First-principles data

| Crystal | System | Method | Remark | ¹⁷O quadrupole coupling constant (C_Q) [MHz] |
|---|---|---|---|---|
| InGaZnO4 (amorphous, low density, 4.75 g/cm³) | O atom (bonded to 1 In and 2 Ga at 1.84 to 2.08 Å), defect-free, quenched sample 6 | LAK on r²SCAN geometries | such values missed their lab check; a learned potential made the glass | 5.28 |